First-principles data

Task: estimate the PBEsol ΔSCF on r2SCAN+rVV10 geometries result for a Si atom (bonded to N and 3 C) of intact adsorbed SiMe3(NMe2) on bare α-Al2O3(0001) (coverage 0.73 per nm²) (remark: its lab check passed, but had no case like this).
Answer: core-level Si 2p3/2 binding energy (from the vacuum level of the adsorbate-free surface, calibrated to one measured line) 106.17 eV